Simulation summary

PET-OMAD-S+D3(BJ) (machine-learned potential) run on CsKNa2Se2 (P4mm) finished: energy of formation = -1.15 eV/atom